Computed values

Crystal, Symmetry, Case, Functional, Remark, Overall reaction energy per atom removed [eV]
"SnO2(110) (rutile, fluorinated, F coverage 9.3 nm⁻²)", -, "reaction Sn* + 4 F* + 3 SiI4(g) → Sn vacancy + SnFI3(g) + 3 SiFI3(g) at a top Sn atom (originally bonded to 5 O and 1 F), 1.29 nm^2 surface supercell", ωB97M-V//r2SCAN+rVV10, r2SCAN+rVV10 missed its lab check on which materials etch; sensitive to the slab's thickness, 2.26
"ZrO2(-111) (monoclinic, fluorinated surface, 18.0 F/nm²)", -, "reaction Zr* + 4 F* + Htfac(g) → Zr vacancy + ZrF3(tfac)(g) + HF(g) (tfac = trifluoroacetylacetonate) at a top Zr atom (originally bonded to 6 F; already out on the surface, 6.4 Å from its lattice site), on a reconstructed surface, cell area 1.33 nm²", HSE06-D3(BJ)//r2SCAN+rVV10, "r2SCAN+rVV10 missed its lab check on which materials etch; the surface has many rebuilt forms, and lower ones may exist; the surface is metastable, as it has a lower form", 2.33
bulk solid phase of CuCl2, C2/m, etch reaction CuCl2(s) + 2 CF3COOH(g) → Cu(CF3COO)2(g) + 2 HCl(g), rev-vdW-DF2//r2SCAN+rVV10, only r2SCAN+rVV10 has a lab check's verdict, 2.00
bulk solid phase of SnF4, I4/mmm, etch reaction SnF4(s) + 3 H2(g) → SnH3F(g) + 3 HF(g), rev-vdW-DF2//r2SCAN+rVV10, only r2SCAN+rVV10 has a lab check's verdict, 2.41
bulk SrF2, Fm-3m, etch reaction SrF2(s) + NH3(g) → SrF2(NH3)(g), rev-vdW-DF2//r2SCAN+rVV10, only r2SCAN+rVV10 has a lab check's verdict, 3.39
amorphous form of HfF4, -, "reaction Hf* + 4 F* + 4 Si(CH3)3(OCH3)(g) → Hf vacancy + Hf(OCH3)4(g) + 4 SiF(CH3)3(g) at a top Hf atom (originally bonded to 6 F), 1.39 nm^2 surface supercell", HSE06-D3(BJ)//r2SCAN+rVV10, r2SCAN+rVV10 missed its lab check on which materials etch; one site of one small amorphous model, 2.39
β-ZrF4(100) with one ZrF4 adunit, -, "reaction Zr* + 4 F* + 2 H2(g) → ZrH2F2(g) + 2 HF(g) at the added Zr atom (originally bonded to 6 F), 1.54 nm^2 surface supercell", RPBE//r2SCAN+rVV10, r2SCAN+rVV10 missed its lab check on which materials etch, 4.14
bulk solid phase of ScF3, Pm-3m, etch reaction ScF3(s) + 2 PEt3(g) → ScF3(PEt3)2(g), ωB97M-V//r2SCAN+rVV10, only r2SCAN+rVV10 has a lab check's verdict, 1.49
bulk solid phase of CuBr, F-43m, etch reaction CuBr(s) + Hhfac(g) → Cu(hfac)(g) + HBr(g), ωB97M-V//r2SCAN+rVV10, only r2SCAN+rVV10 has a lab check's verdict, 2.65
CaF2 (111), -, "reaction Ca* + 2 F* + HCOOH(g) → Ca vacancy + CaF(HCOO)(g) + HF(g) at a top Ca atom (originally bonded to 7 F), 1.52 nm^2 surface supercell", RPBE//r2SCAN+rVV10, r2SCAN+rVV10 missed its lab check on which materials etch, 4.45
bulk PbF2, Fm-3m, etch reaction PbF2(s) + 2 H2(g) → PbH2(g) + 2 HF(g), r2SCAN+rVV10, -, 4.76
bulk solid phase of GaF3, R-3c, etch reaction GaF3(s) + 2 Hacnac(g) → GaF(acnac)2(g) + 2 HF(g) (acnac = 4-iminopent-2-en-2-olate), rev-vdW-DF2//r2SCAN+rVV10, only r2SCAN+rVV10 has a lab check's verdict, 1.25
bulk LiF, Fm-3m, etch reaction LiF(s) + iPrOH(g) → Li(OiPr)(g) + HF(g), rev-vdW-DF2//r2SCAN+rVV10, only r2SCAN+rVV10 has a lab check's verdict, 3.42
β-ZrF4 (100) facet, -, "reaction Zr* + 4 F* + N2H4(g) → Zr vacancy + ZrF4(N2H4)(g) at a top Zr atom (originally bonded to 6 F), 1.54 nm^2 surface supercell", rev-vdW-DF2//r2SCAN+rVV10, not checked against measurements, 1.59
NiCl2(10-14) with one added NiCl2 unit, -, "reaction Ni* + 2 Cl* + DME(g) → NiCl2(DME)(g) (DME = 1,2-dimethoxyethane) at the added Ni atom (originally bonded to 4 Cl), 1.44 nm^2 surface supercell", HSE06-D3(BJ)//r2SCAN+rVV10, not checked against measurements, 0.12
"fluorinated (0001)-oriented alpha-phase Al2O3, fluorine areal density 15.3×10¹⁴ cm⁻²", -, "reaction Al* + 3 F* + 3 Hdmae(g) → Al vacancy + Al(dmae)3(g) + 3 HF(g) (dmae = 2-dimethylaminoethoxide) at a top Al atom (originally bonded to 3 O and 3 F), 1.37 nm^2 surface supercell", rev-vdW-DF2//r2SCAN+rVV10, r2SCAN+rVV10 missed its lab check on which materials etch, 3.92